First-principles data

Crystal	Case	Functional	Remark	Share of the named motion in the band [%]
α-cristobalite SiO2(101) surface with 4.9 single silanol groups per nm²	band of the rock of CH3 bonded to C (mixed with the C-C stretch of CH2 bonded to C and Si; skeletal bend at Si bonded to C, two Cl and O; the lower in wavenumber of 2 such; one mode per cell) at the reacting site after the step O-H* + Si(nPr)Cl3 → O-Si(nPr)Cl2* + HCl, 1.6 nm² cell	r²SCAN+rVV10	the product may have lower forms	31